DFT results

1. NaScCu₂Cl₆ (R3̄, #148): HSEsol+SOC calculated E_gap 3.63 eV
2. ordered TiPdGe₀.₅Si₀.₅ (R3m, #160): HSE calculated E_gap 1.04 eV
3. Tl₃VSe₄ (I4̄3m, #217), +1.5% (111) biaxial strain: HSE calculated E_gap 2.35 eV
4. ordered Ba₀.₅Ca₀.₅S₂ (P2/c, #13): DD-r2SCANH calculated E_gap 3.42 eV